Simulation summary

zinc sulfide (ZnS) [P6₃mc], ε_biax = +2% in the (0001) plane by HSE06@PBE → calculated E_g 3.06 eV [measured: unstrained ZnS (β, F-43m): band gap = 3.54 eV (300 K)]